First-principles data

Stillinger-Weber (force field) gives Cd4 Hg2 S3 Se3 [P3m1] (remark: without LO-TO splitting) a maximum zone-center phonon frequency (no LO-TO splitting) of 364 1/cm.

optPBE-vdW gives Cu6 In1 Sn1 [P6̄m2] ((0001)-plane biaxial strain: +1.5%) a mean atomic volume of 15.1 Å³/atom.

r2SCAN+rVV10 predicts that Mo2 Se1 Te7 W2 [P3m1] (-1% [11̄00] uniaxial strain) has a unit cell dimension a of 3.491 Å, a cell parameter along the c axis of 28.23 Å, a ρ of 8.488 g/cm^3, a mean nearest-neighbour distance of 2.688 Å, a distance from selenium to the closest atom in its first coordination shell of 2.562 Å and a maximum distance from Se to its first-shell neighbors of 2.570 Å.

MACE-MPA-0 (machine-learned potential) predicts that Fe1 Mn1 Zn4 [Immm] has a lowest optical phonon frequency at Γ (imaginary shown as negative) of 35.68 1/cm.

PBEsol+D3(BJ) predicts that Ga2 S1 Sb2 Se5 [P3̄m1] (-0.5% [112̄0] uniaxial strain) has a density of states within about 0.2 eV of the Fermi energy of 0.174 states/eV per atom.

SevenNet-l3i5 (machine-learned potential) gives infinite-layer SrCuO2 [P4/mmm] an isotropic shear modulus μ (Hill approximation) of 60.91 GPa, a Hill Young's modulus E_H of 154.3 GPa, a single-crystal elastic constant C11 of 233.2 GPa, a single-crystal elastic constant C12 of 122.2 GPa, a single-crystal elastic constant C13 of 40.59 GPa and a single-crystal elastic constant C33 of 162.8 GPa.

r2SCANh+SOC gives Ge1 H2 I2 [C2/m] a computed smallest valence-to-conduction band gap at the same k-point of 3.074 eV.

HSE06 hybrid DFT predicts that Br2 Pd1 S6 [P1̄] (-0.5% [001] uniaxial strain) has a computed smallest valence-to-conduction band gap at the same k-point of 1.958 eV.